TlSbS2 (P21, No. 4) by r²SCAN => density 5.42 g/cm³, energy above competing phases 35 meV/atom, cohesive energy 3.02 eV/atom [lab value: TlSbS2 (weissbergite, P-1): density = 5.79 g/cm³]
MoO2Cl2 (Fmm2, No. 42) by r2SCAN+rVV10 => formation energy -1.66 eV per atom [lab value: MoO2Cl2 (phase not stated): formation enthalpy = -169.8 kcal/mol]
BaLaON (Cc, No. 9) by G₀W₀@r2SCAN => least direct gap by G0W0 from r2SCAN 2.29 eV, excess of the least direct gap over the band gap by G0W0 from r2SCAN 0.06 eV
Ir2ZnGe (Fm-3m, No. 225) by a learned potential, quasi-harmonic to first order, on a structure that the potential relaxed and DFT didn't => thermal expansion along c at 300 K by a learned potential 9.5 10⁻⁶/K